Calculated properties

When the (01-12) surface of CaHgO2 (R-3m) is calculated with r2SCAN+rVV10, the surface energy is 0.57 J/m2.
We ran r2SCAN on Bi2MoO6(110) (Aea2, no. 41) and found that its surface energy is 0.57 J/m2.
When the (131) surface of Nb4C2P (Cmcm) is calculated with r2SCAN, the surface energy is 1.95 J/m2.
We ran r2SCAN on NaSrHfSbO6(110) (F-43m, no. 216) and found that its surface energy is 1.52 J/m2.
We ran r2SCAN+rVV10 on ordered HgTe0.25S0.75(110) (Pmn21, no. 31) and found that its surface energy is 0.27 J/m2.
We ran r2SCAN on the (103) surface of PrNi2Ge2 (I4/mmm) (no spin) and found that its surface energy is 1.15 J/m2.
When the (101) surface of scheelite-type BaMoO4 (I41/a) is calculated with r2SCAN, the surface energy is 0.54 J/m2.
When Ti2NbPd(210) (Fm-3m, no. 225) is calculated with r2SCAN, the surface energy is 2.20 J/m2.
When Mn2Ni(010) (Pnma, no. 62) is calculated with r2SCAN, the surface energy is 1.93 J/m2.
When Y5In2O2(010) (Imma, no. 74) is calculated with r2SCAN+rVV10, the surface energy is 1.06 J/m2.
We ran r2SCAN+rVV10 on Sc6Pd7Al16(211) (Fm-3m, no. 225) and found that its surface energy is 1.74 J/m2.
We ran r2SCAN+rVV10 on Rb4MgBr6(12-32) (R-3c, no. 167) and found that its surface energy is 0.27 J/m2.
We ran r2SCAN on the (311) surface of polonium dioxide (PoO2) (Fm-3m, no. 225) and found that its surface energy is 0.55 J/m2.
When Cr3RhN(100) (Pm-3m, no. 221) is calculated with PBEsol, the surface energy is 2.45 J/m2.
When Pb16Zn4Ti4Nb7AsO48(001) (Cm, no. 8) is calculated with r2SCAN, the surface energy is 0.78 J/m2.
When Na2Ni3O5(113) (C2/m, no. 12) is calculated with r2SCAN+U+rVV10, the surface energy is 0.98 J/m2.
We ran r2SCAN on SrCa6O(PO4)4(01-12) (R-3m, no. 166) and found that its surface energy is 0.87 J/m2.
When NiAs-type titanium arsenide(10-10) is calculated with PBEsol, the surface energy is 1.39 J/m2.
When the (213) surface of Ag2CdGeTe4 (I-4) is calculated with r2SCAN (remark: may be polar), the surface energy is 0.35 J/m2.
When Ba2AgScO4(110) (P4/mmm, no. 123) is calculated with r2SCAN (remark: may be polar), the surface energy is 1.76 J/m2.
We ran RPBE on Ni4B3(001) (C2/c, no. 15) (spin-restricted) and found that its surface energy is 1.71 J/m2.
When the (20-1) surface of Al4SiO8 (C2/m) is calculated with PBEsol, the surface energy is 1.10 J/m2.
We ran r2SCAN on Sc2W3Si4(101) (Pnma, no. 62) and found that its surface energy is 2.05 J/m2.
When NaAgTe(111) (Pnma, no. 62) is calculated with r2SCAN+rVV10, the surface energy is 0.50 J/m2.